Q: What does r²SCAN give for an O atom (bonded to 2 In and 1 Zn; 3.50 Å from the defect) at interstitial H (charge -1; as a hydroxyl; nearest metals Zn at 2.4 Å, In at 2.6 Å, In at 2.6 Å, In at 2.9 Å and Zn at 3.2 Å) in low-density non-crystalline InGaZnO$_{4}$ (mass density 4.75 g/cm³) (remark: not checked against measurements; a learned potential made the glass; it may ionize in a larger cell; metals trap two of the electrons, and in HSE06 such forms are almost never as stable as charge +1; without the cell's charged background, about 0.2 eV higher per unit of positive charge; with the core hole its sign may differ)?
A: The initial-state O 1s binding energy relative to the average for oxygen in the defect-free film is -0.35 eV and the O 1s BE shift (initial state only, same atom, defective minus pristine) is 0.03 eV.